Calculated properties

PBEsol predicts that Pd5Pt (P4/mmm, no. 123) has a DOS within ~0.2 eV of EF of 2.106 states/eV per atom, a modulus of rigidity (Hill average) of 56.37 GPa, an isotropic Young's modulus in the Voigt–Reuss–Hill (VRH) scheme of 155.7 GPa, an elastic tensor component C11 of 308.6 GPa, an elastic tensor component C12 of 152.1 GPa and an elastic tensor component C13 of 197.1 GPa.